Relaxed structures from a DFT study of N in place of O at the head-to-tail 90° domain wall on (101) in tetragonal PbTiO3

They can include metastable forms and reference structures, such as a clean host or a free molecule. Learned potentials proposed many of the starting structures, and made any amorphous part.

The defect with the wall at one place (NO155Pb52Ti52, charge -1), relaxed in r2SCAN+rVV10:
260
Lattice="5.7218 7.7498 0 -5.7218 7.7498 0 3.587 -0.0001 37.0891" pbc="T T T"
O -4.195 5.812 0.396
O 1.527 5.813 0.395
O -4.195 9.689 0.396
O 1.527 9.688 0.395
O -1.322 13.563 0.45
O -1.322 1.938 0.45
O -1.322 5.813 0.451
O -1.322 9.688 0.451
O 0.131 3.876 1.818
O 0.131 7.75 1.818
O 5.853 7.75 1.817
O 0.131 11.625 1.818
Ti -0.066 1.938 2.066
Ti -0.066 5.813 2.067
Ti -0.066 9.688 2.067
Ti -0.066 13.562 2.066
Pb 2.69 3.875 2.194
Pb -3.032 7.75 2.194
Pb 2.69 7.75 2.194
Pb 2.69 11.625 2.194
O 1.48 1.938 3.246
O 1.48 5.813 3.246
O 1.48 9.688 3.246
O 1.48 13.563 3.246
O -1.382 5.813 3.264
O 4.34 5.813 3.264
O -1.382 9.688 3.264
O 4.34 9.688 3.264
O 2.797 3.875 4.663
O -2.925 7.75 4.663
O 2.797 7.75 4.663
O 2.797 11.625 4.663
Ti -3.175 5.813 4.929
Ti 2.546 5.813 4.929
Ti -3.175 9.688 4.929
Ti 2.546 9.687 4.929
Pb -0.434 3.875 5.04
Pb -0.434 7.75 5.04
Pb 5.288 7.75 5.04
Pb -0.434 11.625 5.04
O 1.238 1.938 6.108
O -1.614 5.813 6.101
O 1.238 5.813 6.108
O 4.108 5.813 6.101
O -1.614 9.688 6.101
O 1.238 9.688 6.108
O 4.108 9.688 6.101
O 1.238 13.562 6.108
O -0.311 3.875 7.524
O -0.31 7.75 7.524
O 5.411 7.75 7.524
O -0.31 11.625 7.524
Ti -0.565 1.938 7.789
Ti -0.565 5.812 7.789
Ti -0.565 9.687 7.789
Ti -0.565 13.562 7.789
Pb 2.175 3.875 7.91
Pb -3.547 7.75 7.91
Pb 2.175 7.75 7.91
Pb 2.175 11.625 7.91
O 1.001 1.938 8.957
O -1.876 5.812 8.966
O 1.001 5.812 8.957
O 3.846 5.813 8.966
O -1.876 9.687 8.966
O 1.001 9.687 8.957
O 3.846 9.687 8.966
O 1.001 13.562 8.957
O 2.297 3.875 10.382
O -3.425 7.75 10.382
O 2.297 7.75 10.383
O 2.297 11.625 10.383
Ti 2.058 1.938 10.654
Ti 2.058 5.812 10.654
Ti 2.058 9.687 10.654
Ti 2.058 13.562 10.654
Pb -0.927 3.875 10.769
Pb -0.927 7.75 10.769
Pb 4.794 7.75 10.769
Pb -0.927 11.625 10.769
O 0.736 1.938 11.828
O -2.107 5.813 11.814
O 0.736 5.812 11.828
O 3.615 5.813 11.814
O -2.107 9.687 11.814
O 0.736 9.687 11.828
O 3.615 9.687 11.814
O 0.736 13.562 11.828
O -0.792 3.875 13.224
O -0.791 7.75 13.224
O 4.931 7.75 13.225
O -0.792 11.625 13.224
Ti -0.96 5.813 13.513
Ti 4.761 5.812 13.513
Ti -0.96 9.687 13.513
Ti 4.761 9.688 13.513
Pb 1.791 3.875 13.609
Pb -3.932 7.75 13.608
Pb 1.79 7.75 13.609
Pb 1.791 11.625 13.609
O 0.547 1.938 14.64
O 0.547 5.812 14.64
O 0.547 9.688 14.64
O 0.547 13.562 14.64
O -2.328 5.813 14.696
O 3.395 5.813 14.697
O -2.328 9.687 14.696
O 3.395 9.687 14.697
O 1.952 3.875 16.064
O -3.773 7.75 16.064
O 1.95 7.75 16.066
O 1.952 11.625 16.064
Ti 2.135 1.938 16.339
Ti 2.135 5.813 16.34
Ti 2.135 9.688 16.34
Ti 2.134 13.563 16.338
Pb -0.629 3.877 16.484
Pb -0.63 7.75 16.484
Pb 5.09 7.751 16.482
Pb -0.63 11.624 16.484
O 0.602 1.938 17.508
O -2.257 5.814 17.514
O 0.603 5.809 17.508
O 3.464 5.814 17.518
O -2.257 9.686 17.514
O 0.603 9.691 17.508
O 3.464 9.687 17.518
O 0.602 13.562 17.508
O -0.709 3.873 18.927
O -0.698 7.75 18.919
O 5.014 7.751 18.921
O -0.709 11.628 18.927
Ti -0.462 5.814 19.219
Ti 5.256 5.815 19.214
Ti -0.462 9.687 19.219
Ti 5.256 9.686 19.214
Pb 2.506 3.878 19.332
Pb -3.209 7.751 19.336
Pb 2.498 7.751 19.345
Pb 2.506 11.624 19.332
O 0.854 1.93 20.376
O -2.017 5.818 20.368
O 0.861 5.802 20.374
O 3.702 5.822 20.372
O -2.017 9.683 20.368
O 0.861 9.7 20.373
O 3.702 9.679 20.372
O 0.855 13.571 20.375
O 2.408 3.871 21.778
O -3.313 7.751 21.799
O 2.388 7.751 21.818
O 2.408 11.631 21.778
Ti 2.639 1.944 22.066
Ti 2.639 5.812 22.073
Ti 2.639 9.69 22.073
Ti 2.639 13.558 22.066
Pb -0.112 3.879 22.229
Pb 5.617 7.751 22.222
Pb -0.112 11.623 22.229
Pb -0.122 7.751 22.291
O 1.091 1.934 23.24
O -1.773 5.781 23.243
O 1.102 5.757 23.245
O 3.952 5.822 23.245
O -1.773 9.721 23.243
O 1.102 9.745 23.245
O 3.952 9.681 23.245
O 1.091 13.568 23.24
O -0.233 3.842 24.659
N -0.195 7.751 24.701
O 5.502 7.751 24.669
O -0.233 11.661 24.659
Ti 5.773 5.808 24.945
Ti 5.773 9.694 24.945
Ti 0.063 5.857 24.959
Pb -2.617 7.751 25.035
Ti 0.063 9.645 24.959
Pb 3.034 3.882 25.054
Pb 3.007 7.751 25.061
Pb 3.034 11.621 25.054
O 1.348 1.957 26.137
O -1.525 5.755 26.134
O 4.201 5.821 26.123
O -1.525 9.747 26.134
O 4.202 9.682 26.123
O 1.348 13.546 26.137
O 1.375 5.794 26.161
O 1.375 9.708 26.161
O -2.808 7.751 27.535
O 2.879 7.751 27.544
O 2.881 3.882 27.57
O 2.881 11.621 27.57
Ti 3.153 1.941 27.791
Ti 3.143 5.813 27.789
Ti 3.143 9.69 27.789
Ti 3.153 13.561 27.791
Pb 0.412 3.883 27.889
Pb 0.412 7.751 27.88
Pb 6.138 7.751 27.892
Pb 0.412 11.62 27.889
O 1.574 1.928 28.969
O -1.274 5.812 28.99
O 1.573 5.822 28.981
O 4.446 5.822 28.984
O -1.274 9.691 28.99
O 1.573 9.681 28.981
O 4.446 9.681 28.984
O 1.574 13.574 28.969
O 0.265 3.874 30.396
O 0.257 7.751 30.414
O 5.981 7.751 30.397
O 0.265 11.628 30.396
Ti 0.526 5.816 30.641
Ti 6.247 5.813 30.637
Ti 0.526 9.686 30.641
Ti 6.247 9.689 30.637
Pb 3.512 3.877 30.745
Pb -2.21 7.751 30.746
Pb 3.512 7.751 30.742
Pb 3.512 11.625 30.745
O 1.827 1.938 31.83
O -1.053 5.807 31.823
O 1.826 5.812 31.836
O 4.671 5.813 31.821
O -1.053 9.695 31.823
O 1.827 9.689 31.836
O 4.671 9.689 31.821
O 1.827 13.564 31.83
O 3.362 3.876 33.248
O -2.356 7.751 33.245
O 3.364 7.751 33.247
O 3.362 11.625 33.248
Ti 3.613 1.939 33.492
Ti 3.612 5.814 33.492
Ti 3.612 9.687 33.491
Ti 3.613 13.562 33.492
Pb 0.881 3.876 33.593
Pb 0.882 7.75 33.593
Pb 6.603 7.75 33.594
Pb 0.881 11.625 33.593
O 2.043 1.937 34.666
O -0.799 5.813 34.686
O 2.044 5.814 34.668
O 4.923 5.814 34.685
O -0.799 9.688 34.686
O 2.044 9.687 34.667
O 4.923 9.688 34.685
O 2.043 13.564 34.666
O 0.724 3.875 36.075
O 0.722 7.75 36.077
O 6.444 7.75 36.075
O 0.724 11.625 36.075
Ti 0.903 5.813 36.342
Ti 6.625 5.813 36.341
Ti 0.903 9.688 36.342
Ti 6.625 9.688 36.341
Pb 3.884 3.875 36.42
Pb -1.838 7.75 36.42
Pb 3.884 7.75 36.42
Pb 3.884 11.625 36.42

The defect with the wall at one place (NO155Pb52Ti52, charge -1), relaxed in r2SCAN+rVV10:
260
Lattice="5.7218 7.7498 0 -5.7218 7.7498 0 2.1353 -0.0001 37.0891" pbc="T T T"
O 1.125 1.939 0.372
O -1.723 5.814 0.429
O 1.125 5.813 0.373
O 4 5.814 0.427
O -1.723 9.687 0.429
O 1.125 9.689 0.373
O 4 9.688 0.427
O 1.125 13.563 0.372
O -0.282 3.876 1.796
O -0.279 7.751 1.798
O 5.443 7.751 1.796
O -0.282 11.626 1.796
Ti -0.466 1.938 2.07
Ti -0.466 5.814 2.072
Ti -0.466 9.688 2.072
Ti -0.466 13.564 2.07
Pb 2.298 3.878 2.217
Pb -3.422 7.751 2.215
Pb 2.299 7.751 2.216
Pb 2.298 11.624 2.217
O 1.067 1.939 3.24
O -1.795 5.815 3.25
O 1.066 5.809 3.24
O 3.926 5.815 3.246
O -1.795 9.687 3.25
O 1.066 9.693 3.24
O 3.926 9.687 3.246
O 1.067 13.563 3.24
O 2.376 3.874 4.659
O -3.347 7.751 4.653
O 2.365 7.751 4.651
O 2.376 11.628 4.659
Ti -3.59 5.816 4.946
Ti -3.59 9.686 4.946
Ti 2.128 5.815 4.952
Ti 2.128 9.688 4.952
Pb -0.84 3.878 5.065
Pb -0.831 7.751 5.078
Pb 4.876 7.751 5.069
Pb -0.84 11.624 5.065
O 0.812 1.931 6.108
O -2.036 5.823 6.105
O 0.805 5.802 6.106
O 3.684 5.818 6.101
O -2.036 9.679 6.105
O 0.805 9.7 6.106
O 3.683 9.684 6.101
O 0.811 13.571 6.108
O -0.743 3.871 7.511
O 4.978 7.751 7.532
O -0.743 11.631 7.511
O -0.723 7.751 7.551
Ti -0.975 1.944 7.799
Ti -0.974 5.812 7.806
Ti -0.974 9.689 7.806
Ti -0.975 13.558 7.799
Pb 1.776 3.879 7.962
Pb -3.953 7.751 7.955
Pb 1.786 7.751 8.024
Pb 1.776 11.623 7.962
O 0.573 1.933 8.974
O -2.287 5.821 8.978
O 0.562 5.757 8.979
O 3.437 5.781 8.976
O -2.288 9.681 8.978
O 0.562 9.745 8.979
O 3.437 9.721 8.976
O 0.573 13.568 8.974
O 1.897 3.841 10.392
O -3.839 7.751 10.403
N 1.859 7.751 10.435
O 1.897 11.66 10.392
Ti 1.613 1.944 10.679
Ti 1.601 5.856 10.693
Ti 1.601 9.644 10.693
Ti 1.613 13.557 10.679
Pb -1.371 3.881 10.787
Pb -1.344 7.75 10.795
Pb 4.281 7.75 10.768
Pb -1.37 11.62 10.787
O 0.316 1.956 11.871
O -2.538 5.82 11.857
O 0.289 5.793 11.895
O 3.189 5.754 11.867
O -2.537 9.681 11.857
O 0.289 9.708 11.895
O 3.189 9.747 11.867
O 0.316 13.545 11.871
O -1.217 3.881 13.305
O -1.214 7.75 13.278
O 4.472 7.75 13.268
O -1.216 11.62 13.304
Ti -1.478 5.811 13.523
Ti 4.234 5.81 13.525
Ti -1.478 9.689 13.523
Ti 4.234 9.69 13.525
Pb 1.253 3.882 13.623
Pb -4.473 7.75 13.626
Pb 1.252 7.75 13.614
Pb 1.253 11.618 13.623
O 0.092 1.927 14.704
O -2.78 5.821 14.718
O 0.092 5.821 14.716
O 2.939 5.811 14.724
O -2.78 9.68 14.718
O 0.093 9.68 14.716
O 2.939 9.689 14.724
O 0.092 13.574 14.704
O 1.403 3.873 16.13
O -4.312 7.75 16.131
O 1.411 7.75 16.148
O 1.403 11.627 16.129
Ti 1.144 1.938 16.371
Ti 1.142 5.815 16.375
Ti 1.142 9.685 16.375
Ti 1.144 13.562 16.371
Pb -1.843 3.876 16.479
Pb 3.878 7.75 16.48
Pb -1.844 7.75 16.475
Pb -1.844 11.624 16.479
O -0.158 1.937 17.564
O -3.002 5.812 17.555
O -0.157 5.811 17.57
O 2.722 5.806 17.557
O -3.002 9.688 17.555
O -0.157 9.689 17.57
O 2.722 9.694 17.557
O -0.157 13.563 17.564
O -1.69 3.876 18.982
O -1.693 7.75 18.98
O 4.027 7.75 18.978
O -1.691 11.624 18.982
Ti -1.94 5.813 19.225
Ti 3.781 5.812 19.225
Ti -1.94 9.687 19.225
Ti 3.781 9.688 19.225
Pb 0.79 3.875 19.327
Pb 6.512 7.75 19.327
Pb 0.79 7.75 19.327
Pb 0.79 11.625 19.327
O 2.472 1.937 20.419
O -0.372 5.814 20.401
O 2.471 5.812 20.42
O 5.351 5.814 20.399
O -0.372 9.687 20.401
O 2.471 9.688 20.419
O 5.351 9.686 20.399
O 2.472 13.563 20.419
O 0.95 3.875 21.808
O 0.952 7.75 21.81
O 6.673 7.75 21.809
O 0.95 11.625 21.809
Ti 0.772 1.938 22.074
Ti 0.771 5.813 22.075
Ti 0.771 9.688 22.075
Ti 0.771 13.563 22.074
Pb 3.512 3.875 22.153
Pb -2.21 7.75 22.153
Pb 3.512 7.75 22.154
Pb 3.512 11.626 22.153
O 2.282 1.938 23.218
O 2.282 5.812 23.218
O 2.283 9.688 23.218
O 2.282 13.562 23.218
O -0.59 5.813 23.273
O 5.132 5.813 23.273
O -0.59 9.688 23.273
O 5.132 9.687 23.273
O 3.679 3.875 24.64
O -2.043 7.75 24.64
O 3.678 7.75 24.64
O 3.679 11.625 24.64
Ti -1.846 5.813 24.889
Ti 3.875 5.813 24.889
Ti -1.846 9.688 24.889
Ti 3.875 9.688 24.889
Pb 1.119 3.875 25.016
Pb 1.119 7.75 25.016
Pb 6.841 7.75 25.016
Pb 1.119 11.625 25.016
O 2.33 1.938 26.069
O -0.531 5.813 26.086
O 2.33 5.813 26.069
O 5.191 5.813 26.086
O -0.531 9.688 26.086
O 2.33 9.688 26.069
O 5.191 9.688 26.086
O 2.33 13.563 26.069
O 1.012 3.875 27.486
O 1.012 7.75 27.486
O 6.734 7.75 27.486
O 1.012 11.625 27.486
Ti 1.263 1.938 27.751
Ti 1.263 5.813 27.751
Ti 1.263 9.688 27.751
Ti 1.263 13.563 27.751
Pb 4.243 3.875 27.862
Pb -1.479 7.75 27.863
Pb 4.243 7.75 27.862
Pb 4.243 11.625 27.862
O 2.571 1.938 28.93
O -0.299 5.813 28.923
O 2.571 5.813 28.93
O 5.423 5.813 28.923
O -0.299 9.688 28.923
O 2.571 9.688 28.93
O 5.423 9.688 28.923
O 2.571 13.563 28.93
O 4.12 3.875 30.346
O -1.602 7.75 30.347
O 4.12 7.75 30.346
O 4.12 11.625 30.346
Ti -1.347 5.813 30.611
Ti 4.374 5.813 30.611
Ti -1.348 9.688 30.611
Ti 4.374 9.688 30.611
Pb 1.634 3.876 30.732
Pb 1.634 7.75 30.732
Pb 7.356 7.75 30.732
Pb 1.634 11.625 30.732
O 2.808 1.938 31.779
O -0.037 5.813 31.788
O 2.808 5.813 31.779
O 5.685 5.813 31.787
O -0.037 9.688 31.788
O 2.808 9.688 31.779
O 5.685 9.688 31.787
O 2.808 13.563 31.779
O 1.511 3.876 33.204
O 1.511 7.75 33.204
O 7.233 7.75 33.204
O 1.511 11.625 33.204
Ti 1.75 1.938 33.475
Ti 1.75 5.813 33.475
Ti 1.75 9.688 33.475
Ti 1.75 13.563 33.475
Pb 4.735 3.876 33.59
Pb -0.987 7.751 33.59
Pb 4.735 7.751 33.59
Pb 4.735 11.626 33.59
O 3.072 1.938 34.649
O 0.193 5.813 34.636
O 3.072 5.813 34.65
O 5.914 5.813 34.635
O 0.193 9.688 34.636
O 3.072 9.688 34.65
O 5.914 9.688 34.635
O 3.072 13.563 34.649
O 4.599 3.876 36.045
O -1.124 7.751 36.045
O 4.598 7.751 36.045
O 4.6 11.626 36.045
Ti -0.954 5.813 36.334
Ti 4.767 5.813 36.334
Ti -0.954 9.688 36.334
Ti 4.767 9.688 36.334
Pb 2.017 3.876 36.43
Pb 2.017 7.751 36.431
Pb 7.739 7.751 36.429
Pb 2.017 11.626 36.43

The defect with the wall at one place (NO155Pb52Ti52, charge -1), relaxed in r2SCAN+rVV10:
260
Lattice="5.7218 7.7498 0 -5.7218 7.7498 0 3.3436 -0.0001 37.0891" pbc="T T T"
O -1.305 1.938 0.439
O -4.178 5.813 0.383
O -1.304 5.813 0.439
O 1.544 5.813 0.383
O -4.178 9.688 0.383
O -1.305 9.688 0.439
O 1.544 9.688 0.383
O -1.305 13.563 0.439
O 0.143 3.876 1.807
O 0.143 7.75 1.807
O 5.865 7.75 1.807
O 0.143 11.625 1.807
Ti -0.05 1.938 2.068
Ti -0.05 5.813 2.068
Ti -0.05 9.688 2.068
Ti -0.05 13.563 2.068
Pb 2.71 3.876 2.202
Pb -3.012 7.751 2.202
Pb 2.71 7.751 2.202
Pb 2.71 11.626 2.202
O 1.491 1.938 3.241
O 1.491 5.813 3.242
O 1.491 9.688 3.241
O 1.491 13.563 3.241
O -1.371 5.813 3.256
O 4.35 5.813 3.256
O -1.371 9.688 3.256
O 4.35 9.688 3.256
O 2.803 3.876 4.659
O -2.919 7.751 4.659
O 2.803 7.751 4.659
O 2.803 11.625 4.659
Ti -3.165 5.813 4.935
Ti 2.557 5.813 4.936
Ti -3.165 9.688 4.935
Ti 2.557 9.688 4.936
Pb -0.42 3.876 5.055
Pb -0.42 7.751 5.056
Pb 5.302 7.751 5.056
Pb -0.42 11.625 5.056
O 1.243 1.938 6.105
O -1.609 5.813 6.103
O 1.243 5.813 6.105
O 4.113 5.813 6.103
O -1.609 9.688 6.103
O 1.243 9.688 6.105
O 4.113 9.688 6.103
O 1.243 13.563 6.105
O -0.308 3.876 7.525
O -0.308 7.75 7.525
O 5.414 7.751 7.525
O -0.308 11.625 7.525
Ti -0.558 1.938 7.801
Ti -0.558 5.813 7.801
Ti -0.558 9.688 7.801
Ti -0.558 13.563 7.801
Pb 2.187 3.876 7.929
Pb -3.535 7.751 7.928
Pb 2.187 7.751 7.929
Pb 2.187 11.625 7.929
O 1.006 1.938 8.96
O -1.871 5.813 8.972
O 1.006 5.813 8.961
O 3.851 5.813 8.972
O -1.871 9.688 8.972
O 1.006 9.687 8.961
O 3.851 9.689 8.972
O 1.006 13.563 8.96
O 2.301 3.876 10.387
O -3.421 7.751 10.386
O 2.301 7.751 10.388
O 2.3 11.626 10.387
Ti 2.06 1.938 10.666
Ti 2.06 5.813 10.668
Ti 2.06 9.688 10.668
Ti 2.06 13.563 10.667
Pb -0.921 3.874 10.8
Pb -0.92 7.751 10.798
Pb 4.803 7.751 10.8
Pb -0.921 11.627 10.8
O 0.736 1.939 11.828
O -2.108 5.814 11.831
O 0.737 5.814 11.83
O 3.614 5.812 11.831
O -2.108 9.687 11.83
O 0.737 9.687 11.83
O 3.614 9.69 11.831
O 0.736 13.563 11.828
O -0.806 3.878 13.249
O -0.804 7.75 13.243
O 4.915 7.751 13.242
O -0.806 11.623 13.249
Ti -1.017 5.815 13.542
Ti 4.703 5.815 13.547
Ti -1.017 9.686 13.542
Ti 4.703 9.687 13.547
Pb 1.726 3.877 13.637
Pb -4.002 7.751 13.647
Pb 1.733 7.751 13.646
Pb 1.726 11.624 13.638
O 0.528 1.943 14.668
O -2.356 5.824 14.716
O 0.528 5.821 14.672
O 3.363 5.809 14.714
O -2.356 9.677 14.715
O 0.528 9.68 14.672
O 3.363 9.692 14.715
O 0.527 13.558 14.669
O 1.884 3.876 16.066
O -3.863 7.751 16.093
O 1.899 7.751 16.094
O 1.883 11.625 16.067
Ti 1.875 1.945 16.36
Ti 1.875 5.813 16.36
Ti 1.874 9.689 16.361
Ti 1.875 13.557 16.36
Pb -1 3.868 16.517
Pb -1.01 7.751 16.511
Pb -1 11.634 16.516
Pb 4.74 7.751 16.569
O 0.445 1.991 17.546
O -2.426 5.825 17.512
O 0.438 5.818 17.544
O 3.291 5.771 17.517
O -2.427 9.676 17.512
O 0.438 9.682 17.544
O 3.29 9.73 17.518
O 0.445 13.511 17.547
O -0.962 3.912 18.925
O -0.952 7.751 18.935
O -0.962 11.59 18.924
N 4.788 7.751 18.968
Ti -0.706 5.808 19.217
Ti 5.024 5.857 19.229
Ti 5.024 9.643 19.23
Ti -0.706 9.693 19.217
Pb 2.268 3.874 19.324
Pb -3.485 7.75 19.334
Pb 2.339 7.751 19.31
Pb 2.269 11.628 19.326
O 0.62 1.959 20.435
O -2.265 5.819 20.395
O 0.594 5.796 20.414
O 3.451 5.754 20.406
O -2.266 9.682 20.395
O 0.594 9.705 20.414
O 3.451 9.748 20.407
O 0.62 13.541 20.435
O 2.132 3.87 21.84
O -3.593 7.75 21.811
O 2.167 7.751 21.805
O 2.133 11.631 21.841
Ti 2.394 1.94 22.061
Ti 2.403 5.81 22.066
Ti 2.404 9.69 22.067
Ti 2.395 13.561 22.062
Pb -0.339 3.868 22.16
Pb 5.383 7.75 22.154
Pb -0.335 7.751 22.165
Pb -0.338 11.632 22.161
O 0.829 5.825 23.243
O 0.829 9.676 23.244
O 0.827 1.929 23.254
O -2.024 5.823 23.255
O 3.7 5.811 23.262
O -2.025 9.679 23.254
O 3.701 9.689 23.263
O 0.828 13.572 23.254
O -0.479 3.878 24.669
O -0.486 7.75 24.671
O 5.235 7.75 24.688
O -0.479 11.623 24.669
Ti -0.215 5.812 24.911
Ti 5.508 5.815 24.915
Ti -0.215 9.688 24.912
Ti 5.507 9.686 24.915
Pb 2.768 3.874 25.022
Pb 2.768 7.75 25.024
Pb -2.953 7.751 25.018
Pb 2.769 11.627 25.023
O 1.082 1.94 26.111
O -1.791 5.812 26.094
O 1.083 5.813 26.105
O 3.929 5.806 26.096
O -1.791 9.689 26.094
O 1.083 9.687 26.106
O 3.929 9.695 26.096
O 1.082 13.561 26.111
O 2.627 3.875 27.524
O -3.093 7.75 27.522
O 2.631 7.75 27.52
O 2.627 11.626 27.524
Ti 2.895 1.937 27.767
Ti 2.895 5.812 27.768
Ti 2.895 9.689 27.768
Ti 2.894 13.563 27.767
Pb 0.156 3.875 27.878
Pb 0.156 7.75 27.878
Pb 5.878 7.751 27.878
Pb 0.156 11.626 27.878
O 1.321 1.937 28.947
O 1.32 5.814 28.945
O 1.32 9.686 28.946
O 1.321 13.564 28.947
O -1.526 5.814 28.957
O 4.196 5.812 28.958
O -1.526 9.687 28.957
O 4.196 9.688 28.958
O 0.022 3.876 30.373
O 0.021 7.75 30.374
O 5.743 7.75 30.375
O 0.022 11.625 30.373
Ti 0.284 5.813 30.624
Ti 6.006 5.813 30.625
Ti 0.284 9.688 30.624
Ti 6.006 9.688 30.625
Pb 3.269 3.875 30.736
Pb -2.453 7.75 30.736
Pb 3.269 7.75 30.736
Pb 3.268 11.625 30.736
O 1.591 1.938 31.809
O -1.288 5.813 31.8
O 1.591 5.813 31.808
O 4.434 5.812 31.8
O -1.288 9.688 31.8
O 1.591 9.688 31.808
O 4.434 9.688 31.8
O 1.591 13.563 31.809
O 3.135 3.875 33.226
O -2.587 7.75 33.226
O 3.135 7.75 33.226
O 3.134 11.625 33.226
Ti 3.381 1.938 33.482
Ti 3.381 5.813 33.482
Ti 3.381 9.688 33.482
Ti 3.381 13.563 33.482
Pb 0.648 3.875 33.59
Pb 0.648 7.75 33.59
Pb 6.37 7.751 33.59
Pb 0.648 11.625 33.59
O 1.817 1.938 34.651
O -1.025 5.813 34.667
O 1.817 5.813 34.65
O 4.697 5.813 34.667
O -1.025 9.688 34.667
O 1.817 9.688 34.65
O 4.697 9.688 34.667
O 1.817 13.563 34.651
O 0.5 3.876 36.06
O 0.5 7.75 36.06
O 6.221 7.75 36.06
O 0.5 11.625 36.06
Ti 0.675 5.813 36.336
Ti 6.397 5.813 36.336
Ti 0.675 9.688 36.336
Ti 6.397 9.688 36.337
Pb 3.653 3.875 36.423
Pb -2.069 7.75 36.423
Pb 3.653 7.75 36.423
Pb 3.653 11.626 36.423
